DFT (PBE) gives monoclinic WO3 (P21/c) (-1.6% uniaxial strain along [100]) (remark: doubtful) a me* of 0.52 m_e. Experimentally, unstrained WO3 (P21/c) has an electron mass of 0.9 m_e (298 K, approximate value).

LAK gives Hf2SnSiO8 (I-4m2, no. 119) ((001) plane strained biaxially by -1.5%) a me* of 0.58 m_e.

DFT (PBEsol) gives GeSi2O6 (C2, no. 5) a me* of 0.54 m_e.

DFT (PBE) gives BaPb2Ti3O9 (Cmmm, no. 65) (remark: doubtful) a me* of 0.67 m_e.

DFT (PBEsol) gives Ga5ScN6 (R3, no. 146) a me* of 0.21 m_e.

PW91 predicts that cubic perovskite LaAlO3 ((001) plane strained biaxially by +0.8%) has a me* of 0.56 m_e.

DFT (PBE) predicts that Al5P4As (I-4) (-3% biaxial strain in the (001) plane, other dimensions held) has a me* of 0.31 m_e.

DFT (PBE) gives Cs2ScTlCl6 (Fm-3m, no. 225) ((001) plane strained biaxially by +1.6%) (remark: doubtful) a me* of 1.82 m_e.

PW91 gives SnSiO4 (C2, no. 5) a me* of 0.65 m_e.

rev-vdW-DF2 gives GeF2 (P212121, no. 19) (+3% [001] uniaxial strain) a me* of 1.18 m_e.

DFT (PBEsol) gives InGaAlP3 (Cm, no. 8) ((100) plane strained biaxially by +1.6%) (remark: doubtful) a me* of 0.12 m_e.

DFT (PBE) gives Li2TaNbO6 (R-3, no. 148) a me* of 0.62 m_e.

revTPSS predicts that HfGeSi2O8 (Pmmm, no. 47) has a me* of 0.44 m_e.

r2SCAN meta-GGA gives Zn4Se3Te (P3m1) a me* of 0.13 m_e.

DFT (PBE) predicts that BaSrTi2O6 (P4/mmm, no. 123) has a me* of 0.55 m_e.

GLLB-SC gives AsB3O6 (C2, no. 5) (+3% [001] uniaxial strain) a me* of 1.45 m_e.

DFT (PBE) predicts that CuZn2InSe4 (I-42m, no. 121) (under 0.5 GPa) (remark: doubtful: the gap is so narrow that the bands may be inverted) has a me* of 0.03 m_e.

DFT (PBE) gives LaYAl2O6 (R32, no. 155) a me* of 1.31 m_e.

DFT-LDA gives MgZnO2 (Pm, no. 6) ((001) plane strained biaxially by -1.5%) a me* of 0.27 m_e.

WC gives CsLiClBr (R3m, no. 160) (under 0.5 GPa) a me* of 0.40 m_e.

GLLB-SC gives Ba3ZrTi2O9 (Pmm2, no. 25) (under 8 GPa) a me* of 1.25 m_e.

MS2 gives T1-phase NaNbO3 ((001) plane strained biaxially by -3%) a me* of 0.43 m_e.

DFT (PBEsol) gives MgScTe2I (I-4m2) a me* of 0.63 m_e.

DFT-LDA gives ZnSnO3 (R32, no. 155) a me* of 0.15 m_e.